DFT results

| formula | symmetry | functional | calculated band gap [eV] |
|---|---|---|---|
| CdSbO₂F | P2₁/m, monoclinic | HSE06+D3 | 3.1 |
| Cd3Hg3S2Te4 | Pm | PBE0 | 0.9 |